Computed values

r2SCAN, with independent particles gives V3Ta2Si (P6_3/mmc) a 365 nm k value of the film of 2.93 and a film RI at 365 nm of 2.64.
HSE06 hybrid DFT gives Tl2Se3 (thallium(III) selenide) (Cc) a calculated VBM–CBM gap of 1.31 eV.